Q: What does SevenNet-0 (machine-learned potential) give for PdPtNi₂ (P4/mmm, #123)?
A: The lowest zone-center optical phonon frequency (negative if imaginary) is 103.8 cm^-1.

Q: What does MACE-MPA-0+D3(BJ) (machine-learned potential) give for CaMgVI₆ (P312, #149) (-1% biaxial strain in the (0001) plane)?
A: The lowest zone-center optical phonon frequency (negative if imaginary) is 46.22 cm^-1.

Task: estimate the SevenNet-0 (machine-learned potential) result for ErCoSi (P4/nmm, #129).
Answer: lowest zone-center optical phonon frequency (negative if imaginary) 77.27 cm^-1

Q: What does r2SCAN meta-GGA give for CsIF₆ (cesium hexafluoroiodate(V)) (R-3, #148) (+2% biaxial strain in the (10-10) plane)?
A: The lowest zone-center optical phonon frequency (negative if imaginary) is -85.90 cm^-1, the mean electronic dielectric constant ε∞ is 2.288 and the orientationally averaged refractive index in the long-wavelength limit is 1.513.

Task: estimate the EAM (force field) result for Au₂Cu (I4/mmm, #139).
Answer: lowest zone-center optical phonon frequency (negative if imaginary) 77.35 cm^-1

Task: estimate the DFT (PBEsol) result for Hg₂Zn₃Se₄Te (R3m, #160) (at 2 GPa).
Answer: lowest zone-center optical phonon frequency (negative if imaginary) 15.74 cm^-1

Q: What does DFT (PBEsol) give for InAl₅N₆ (P3m1, #156)?
A: The lowest zone-center optical phonon frequency (negative if imaginary) is 75.43 cm^-1, the isotropic average of the lattice thermal conductivity tensor at 300 K is 96.79 W/m·K, the κL (⊥ c, 300 K) is 130.3 W/m·K and the isotopically pure lattice thermal conductivity κ_pure at 300 K, averaged over x, y and z is 97.16 W/m·K.

Q: What does PET-OMAD-S (machine-learned potential) give for Na₃LuO₃ (Pm-3m, #221)?
A: The lowest zone-center optical phonon frequency (negative if imaginary) is 132.5 cm^-1, the isotropic average of the lattice thermal conductivity tensor at 300 K is 8.583 W/m·K and the isotopically pure lattice thermal conductivity κ_pure at 300 K, averaged over x, y and z is 8.588 W/m·K.

Task: estimate the r2SCAN meta-GGA result for Ni2In3 (P-3m1) (+2% biaxial strain in the (11-20) plane, other dimensions held).
Answer: lowest zone-center optical phonon frequency (negative if imaginary) 102.4 cm^-1

Task: estimate the SevenNet-0 (machine-learned potential) result for MoN (molybdenum mononitride) (P6₃/mmc, #194) (-2.4% biaxial strain in the (11-20) plane).
Answer: lowest zone-center optical phonon frequency (negative if imaginary) 86.88 cm^-1

Q: What does GFN1-xTB (tight binding) give for W₂Zr₂S₇Se (P3m1, #156) (remark: doubtful: it relaxed to a cell whose proportions differ from the given one's by over 8%)?
A: The lowest zone-center optical phonon frequency (negative if imaginary) is 14.68 cm^-1.

Q: What does r2SCAN+D3(BJ) give for ZrCl₃Br (Pmn2₁, #31)?
A: The lowest zone-center optical phonon frequency (negative if imaginary) is 32.70 cm^-1.

Q: What does r2SCAN+D3(BJ) give for Pt₃SeS₃Te₂ (P3m1, #156) (+1.2% biaxial strain in the (0001) plane)?
A: The lowest zone-center optical phonon frequency (negative if imaginary) is 33.11 cm^-1.

Task: estimate the PET-OMat-S (machine-learned potential) result for Cd2Hg2ZnS5 (I-4m2).
Answer: lowest zone-center optical phonon frequency (negative if imaginary) 27.07 cm^-1

Task: estimate the r2SCAN meta-GGA result for RuAsTe (P21/c) (+3.6% shear strain between [100] and [010]).
Answer: lowest zone-center optical phonon frequency (negative if imaginary) 100.5 cm^-1

Q: What does r2SCAN meta-GGA give for MoWSi₄ (Cmmm, #65)?
A: The lowest zone-center optical phonon frequency (negative if imaginary) is 185.8 cm^-1.